PBEsol, quasi-harmonic to first order predicts that the Ti-Cu-Ga compound Ti5Cu8Ga3 in #221 has a mean linear thermal expansion at 300 K by PBEsol of 13.3 10⁻⁶/K, a mean linear thermal expansion from 300 to 1000 K by PBEsol of 13.8 10⁻⁶/K, a mean Grüneisen parameter at 300 K by PBEsol of 1.95 and a thermal pressure coefficient at 300 K by PBEsol of 5.79 MPa/K.